First-principles data

A freestanding sheet of platinum sulfide PtS2 (space group No. 164) (1 layer) was studied in LDA (VWN), where its mean electron mass equals 0.37 electron masses.

Within rev-vdW-DF2, a freestanding sheet of Sn4SeS3 (space group No. 6) (2 layers) is found to have a mean electron mass of 0.18 electron masses.